Calculations on C₁₈H₄F₄N₄S₄ (P1̄) with revM06 yield a calculated direct gap Eg,dir of 3.756 eV.
Measurements on unstrained PbTe (rocksalt, Fm-3m) find a smallest direct gap of 0.32 eV (300 K). With r2SCAN, we obtain for PbTe (lead telluride) (P6₃mc) (with the lattice vectors of HgTe) a calculated direct gap Eg,dir of 0.596 eV.
Calculations on GeSi₅ (P2/c) (+1% (001) biaxial strain) with HSE06 yield a calculated direct gap Eg,dir of 0.948 eV, a hole effective mass mh* harmonically averaged over directions of 0.205 m0, an E_strained − E_unstrained of 2.237 meV atom⁻¹ and a mean biaxial stress (tension positive) of 1.730 GPa.
With HSE12, we obtain for Ta₃SBr₇ (Cm) (+3% [010] uniaxial strain) a calculated direct gap Eg,dir of 1.856 eV and a median energy of optical transitions of 6.868 eV.
With r2SCAN, we obtain for Ga₂Al₂B₃P₇ (R3m) a calculated direct gap Eg,dir of 1.065 eV.
With HSE12, we obtain for SnGe₂SiSe₈ (P4̄) (+0.5% (100) biaxial strain) a calculated direct gap Eg,dir of 3.026 eV.
Calculations on SrBi2TiO6 (R3) with PBEsol yield a calculated direct gap Eg,dir of 2.872 eV.
Calculations on 2H-LiTaS₂ (-1% [11̄00] uniaxial strain) with HSE06@PBE yield a calculated direct gap Eg,dir of 2.062 eV.
Calculations on WAlO₄ (C2/m) with MGGAC yield a calculated direct gap Eg,dir of 1.610 eV.
With HSE12s, we obtain for In₂Al₂NP₃ (P3m1) (with the lattice vectors of Ga₂Al₂NP₃) a calculated direct gap Eg,dir of 0.233 eV.
With GW (G₀W₀@PBE), we obtain for ordered SrTe₀.₇₅S₀.₂₅ (Pm3̄m) a calculated direct gap Eg,dir of 2.844 eV.
With mTASK, we obtain for ordered Si₀.₅Ge₀.₁Sn₀.₄ (R3m) a calculated direct gap Eg,dir of 0.398 eV.